Calculated properties

crystal & space group & case & theory & remark & result \\
\hline
FePtPdNi & Pmmm, #47 & Ga substituting for Fe, with 12.5% gallium & DFT (PBEsol) & - & density of states within about 0.4 eV of the Fermi level 0.910 states/eV per atom; spin polarisation near the Fermi level -46.07 %; net spin moment of the cell 33.14 μB; largest spin moment on one atom 3.126 μB \\
Rb$_{2}$WCl$_{6}$ & Fm$\bar{3}$m, #225 & neutral vacancy on the W sublattice, calculated in a cell of 36 atoms & DFT (PBE) & doubtful & density of states within about 0.4 eV of the Fermi level 0.495 states/eV per atom \\
VMoN2 & P-6m2 & neutral V vacancy, 32-atom cell & LAK & - & density of states within about 0.4 eV of the Fermi level 0.467 states/eV per atom \\
TaNbS$_{4}$ & P$\bar{3}$m1, #164 & Br substituting for S (site 1 of 4), with 4.17% bromine & DFT-LDA & - & density of states within about 0.4 eV of the Fermi level 0.487 states/eV per atom \\
W$_{2}$V$_{2}$S$_{7}$Se & Pm, #6 & Sb substituting for vanadium (next to 6 S), 1 out of 4 & DFT (r2SCAN) & - & density of states within about 0.4 eV of the Fermi level 0.373 states/eV per atom \\
Hf$_{2}$Zr$_{3}$Al & R32, #155 & - & DFT (PBE) & - & density of states within about 0.4 eV of the Fermi level 0.915 states/eV per atom \\
Hf$_{2}$Ta$_{2}$VC$_{5}$ & R3m, #160 & - & DFT (PBEsol) & - & density of states within about 0.4 eV of the Fermi level 0.318 states/eV per atom \\
α-WB & I4$_{1}$/amd, #141 & P substituting for B, with 25% phosphorus & revPBE & - & density of states within about 0.4 eV of the Fermi level 0.438 states/eV per atom \\
CdAl$_{4}$ & R$\bar{3}$m, #166 & neutral vacancy on the Cd sublattice, calculated in a cell of 35 atoms & DFT (PBEsol) & - & density of states within about 0.4 eV of the Fermi level 0.379 states/eV per atom \\
CdMnSSe & R3m, #160 & neutral vacancy on the Se sublattice, calculated in a cell of 32 atoms & DFT (r2SCAN) & - & density of states within about 0.4 eV of the Fermi level 0.041 states/eV per atom; net spin moment of the cell 0.000 μB; largest spin moment on one atom 4.333 μB \\
HfTa$_{2}$C$_{3}$ & I4/mmm, #139 & - & DFT (PBEsol) & - & density of states within about 0.4 eV of the Fermi level 0.289 states/eV per atom \\
α-SnO & P4/nmm & H substituting for O, under -0.75% of biaxial strain in the (001) plane, 25% H & DFT-LDA & - & density of states within about 0.4 eV of the Fermi level 0.313 states/eV per atom \\
bcc In & - & - & BLYP & doubtful & density of states within about 0.4 eV of the Fermi level 0.553 states/eV per atom \\
TaMo3N4 & P-6m2 & neutral Mo vacancy (site 2 of 2), 32-atom cell & DFT (PBEsol) & - & density of states within about 0.4 eV of the Fermi level 0.351 states/eV per atom \\
TaNbAl$_{6}$ & Cmmm, #65 & neutral Nb antisite on the Ta site, -0.75% biaxial strain in the (010) plane ({001} in the parent tetragonal cell), 32-atom supercell & DFT (PBEsol) & - & density of states within about 0.4 eV of the Fermi level 0.161 states/eV per atom \\
Zr$_{2}$Nb$_{3}$SiCN$_{3}$ & Cm, #8 & neutral vacancy on the Nb sublattice (6-fold site), calculated in a cell of 30 atoms & DFT (PBEsol) & - & density of states within about 0.4 eV of the Fermi level 0.382 states/eV per atom \\
TiMoS2Se2 & P3m1 & - & DFT-LDA & - & density of states within about 0.4 eV of the Fermi level 0.281 states/eV per atom \\
Pt$_{5}$S$_{3}$Se$_{7}$ & P3m1, #156 & - & r2SCAN+rVV10 & - & density of states within about 0.4 eV of the Fermi level 0.240 states/eV per atom \\
AgCu2Al & Cmmm & Pd substituting for Cu, 1 in 16 & DFT (PBE) & - & density of states within about 0.4 eV of the Fermi level 0.290 states/eV per atom \\
PtCoO$_{2}$ delafossite & - & - & DFT (r2SCAN) & doubtful & density of states within about 0.4 eV of the Fermi level 0.157 states/eV per atom \\
CoNi$_{3}$Si$_{8}$ & Pmmm, #47 & Pt substituting for Ni (site 2 of 2), 1 out of 6 & DFT (PBE) & - & density of states within about 0.4 eV of the Fermi level 0.184 states/eV per atom \\
Hf$_{9}$W$_{4}$S & P6$_{3}$/mmc, #194 & neutral interstitial S, calculated in a cell of 28 atoms & DFT (PBEsol) & - & density of states within about 0.4 eV of the Fermi level 0.791 states/eV per atom \\
ScRh3B & Pm-3m & - & DFT-LDA & - & density of states within about 0.4 eV of the Fermi level 0.500 states/eV per atom \\
TiNbCN & R3m, #160 & - & DFT (PBE) & - & density of states within about 0.4 eV of the Fermi level 0.337 states/eV per atom \\